Compound, Space group, Theory, Static εr
AgSb2O6, "C2/m, No. 12", PBEsol+U, 15.8